DFT results

## In₂AlGaP₄ (Pm, No. 6)
PBE+D3(BJ) results
ΔE_mix vs. Pmn21 InAlP₂ and Pmn21 InGaP₂: 0.553 meV/atom